DFT results

1. MgAgAlTe3 [Cm, no. 8]: PET-MAD-S 1.6 (machine-learned potential) (remark: without LO-TO splitting) top zone-centre optical mode 327 1/cm